First-principles data

Crystal, Case, Theory, Remark, A_iso(¹³C) [MHz], ¹³C anisotropic hyperfine parameter b (A∥ = a + 2b) [MHz], net spin within the atom's Voronoi cell [electrons], s-orbital spin population in the atom's PAW sphere [electrons]
zinc-blende SiC, "Cl_C center, 3C polytype, charge +2, spin 1/2, about Td symmetry, nucleus: C with 4 Si at 1.86 to 1.89 Å, 4.49 Å from the atom with the most spin, mean of 12 alike", HSE06, the cell is far too small for this state, 16.3, 0.04, 0.003, 0.002